First-principles data

r2SCAN+SOC predicts that Se substituting for P (next to 3 Hf and 3 Zr) in HfZr3Sb2P2 [P3m1] (1 in 8) has a density of states within about 0.4 eV of the Fermi level of 0.273 states/eV per atom.

r2SCAN+D3(BJ) gives an isolated sheet of magnesium telluride [#166] (number of layers: 1) an ionization energy of 6.27 eV.